First-principles data

compound; space group; case; functional; remark; result
amorphous In-Ga-Zn-O (In:Ga:Zn = 1:3:2); -; "O atom (bonded to 1 In, 2 Ga and 1 Zn; to 2 Ga and 1 Zn without the defect; 3.89 Å from the defect) at an O vacancy (charge +2; the missing O was bonded to 3 Ga; nearest metals Ga at 2.3 Å, Ga at 2.6 Å, Ga at 2.8 Å, Ga at 2.8 Å and Zn at 2.9 Å)"; HSE06 on r2SCAN geometries; "such values missed their lab check; a learned potential made the glass"; ¹⁷O QCC (C_Q) 4.22 MHz
ZnSe; F4̄3m; Li_Zn at the (111) intrinsic stacking fault, charge -1; PBEsol on r2SCAN geometries; not checked against measurements; "dopant segregation energy at the site closest to the fault plane, taken from the side of the polar fault with the lower dopant energy, negative values meaning segregation is favored 0.000 eV; dopant segregation energy at the most favorable site near the fault, taken from the side of the polar fault with the lower dopant energy, negative values meaning segregation is favored -0.005 eV"